DFT results

LAK predicts that zinc-blende GeC (space group F-43m) has a calculated E_gap of 2.38 eV.
HISS gives Ga4SiGeSe2 (space group I-4) a mean atomic volume of 23.2 Å3/atom.
MACE-MPA-0+D3(BJ) (machine-learned potential) predicts that ordered MgSe0.5Te0.5 (space group R-3m) has a formation energy from the elements of -1.05 eV/atom.
DFT (PBEsol) predicts that Ca4Zn3HgAs4 (space group P1) has a calculated E_gap of 0.38 eV.
DFT (PBEsol) predicts that BeMgSnSiP4 (space group I-4) has a K_0 of 76 GPa.
DFT (r2SCAN) gives Rh2Cd3AuZn6 (space group I4mm) (remark: doubtful: the cell and its end members may not have kept one structure) a mixing energy relative to RhAu2Zn3 and RhCd2Zn3 in the P4/mmm structure of -11.67 meV atom⁻¹.
hybrid DFT (HSE06) predicts that InAlSe3 (space group Cc) has a mean atomic volume of 28.0 Å3/atom.
DFT (PBEsol) predicts that BaAlGaSe4 (space group Ama2) ([001] axis strained uniaxially by +3%) has an energy relative to the unstrained structure of 5.417 meV atom⁻¹ and a uniaxial stress (tension positive) of 2.084 GPa.